According to rev-vdW-DF2, an ordered monolayer of the thiol C18H38S (R-SH → RS* + ½ H2, R = octadecyl) on bare β-Mo₂N-type tetragonal W₂N(001) (remark: this kind of calculation missed its lab check) has an energetically most favourable coverage on a per-molecule basis, of 3.64 and 5.46 of 3.64 molecules/nm².
According to optB88-vdW on rev-vdW-DF2 geometries, an ordered monolayer of the thiol C8H18S (R-SH → RS* + H*, R = octyl, H* on a surface anion) on bare tetragonal SrTiO3(001), TiO2-ended (remark: this kind of calculation missed its lab check; at one density or more, protons moved, so the layer isn't quite the equation's product) has an energetically most favourable coverage on a per-molecule basis, of 3.3 and 4.95 of 4.95 molecules/nm².
At the optB88-vdW on rev-vdW-DF2 geometries level, an ordered monolayer of the alkyne C20H38 (R-C≡CH → RCC* + ½ H2, R = octadecyl) on bare Ag(111) (remark: this kind of calculation missed its lab check) shows a coverage Γ of lowest E per molecule (tested at 3.97, 4.63 and 5.56) of 5.56 molecules/nm².
According to BEEF-vdW on rev-vdW-DF2 geometries, an ordered monolayer of the alkene C13H27N (Si-H* + R-CH=CH2 → Si-CH2CH2R*, R = 11-aminoundecyl) on Si(111) surface whose outermost atoms are each bonded to one terminal H (remark: this kind of calculation missed its lab check) has a coverage Γ of lowest E per molecule (tested at 3.13, 3.91 and 5.21) of 3.13 molecules/nm².
At the rev-vdW-DF2 level, an ordered monolayer of the phosphonic acid C12H24F3O3P (R-PO(OH)2 → RPO3H* + H*, R = 12,12,12-trifluorododecyl, H* on a surface anion) on uncoated wurtzite-phase ZnO (10-10) (remark: this kind of calculation missed its lab check; at one density or more, protons moved, so the layer isn't quite the equation's product) shows a coverage Γ of lowest E per molecule (tested at 2.39, 2.98 and 3.98) of 2.98 molecules/nm².
At the rev-vdW-DF2 level, an ordered monolayer of the thiol C2H6S (R-SH → RS* + ½ H2, R = ethyl) on bare Ir(111) (remark: this kind of calculation missed its lab check) shows a coverage Γ of lowest E per molecule (tested at 3.93, 4.49 and 5.24) of 3.93 molecules/nm².
At the rev-vdW-DF2 level, an ordered monolayer of the carboxylic acid C8H8O2 (R-COOH → RCOO* + H*, R = benzyl, H* on a surface anion) on clean (101) facet of anatase-phase TiO₂ (remark: this kind of calculation missed its lab check) shows a coverage Γ of lowest E per molecule (tested at 2.58, 3.45 and 5.17) of 2.58 molecules/nm².
At the optB88-vdW on rev-vdW-DF2 geometries level, an ordered monolayer of the thiol C8H18S (R-SH → RS* + ½ H2, R = octyl) on uncoated TiN(100) substrate (remark: this kind of calculation missed its lab check) shows a coverage Γ of lowest E per molecule (tested at 3.2, 3.74 and 4.48) of 3.20 molecules/nm².
At the rev-vdW-DF2 level, an ordered monolayer of the sulfonic acid C6H6O3S (R-SO3H → RSO3* + H*, R = phenyl, H* on a surface anion) on bare monoclinic ZrO2(001) (remark: this kind of calculation missed its lab check; at one density or more, includes a rearrangement of the surface) shows an energetically most favourable coverage on a per-molecule basis, of 2.48 and 3.73 of 2.48 molecules/nm².
At the optB88-vdW on rev-vdW-DF2 geometries level, an ordered monolayer of the phosphonic acid C6H7O3P (R-PO(OH)2 → RPO3H* + H*, R = phenyl, H* on a surface anion) on bare MgO(100) (remark: this kind of calculation missed its lab check; at one density or more, protons moved, so the layer isn't quite the equation's product; at one density or more, the molecules pull a cation off the surface, and may etch it) shows a coverage Γ of lowest E per molecule (tested at 3.25, 3.79 and 4.55) of 4.55 molecules/nm².
At the optB88-vdW on rev-vdW-DF2 geometries level, an ordered monolayer of the amine C6H7N (R-NH2 → RNH2*, R = phenyl) on uncoated AlN(10-10) substrate (remark: this kind of calculation missed its lab check; at one density or more, protons moved, so the layer isn't quite the equation's product) shows a coverage Γ of lowest E per molecule (tested at 2.59, 3.24 and 4.32) of 3.24 molecules/nm².
At the rev-vdW-DF2 level, an ordered monolayer of the amine C18H39N (R-NH2 → RNH2*, R = octadecyl) on pristine (110) facet of Ta (remark: this kind of calculation missed its lab check) shows a coverage Γ of lowest E per molecule (tested at 3.72, 4.35 and 5.21) of 3.72 molecules/nm².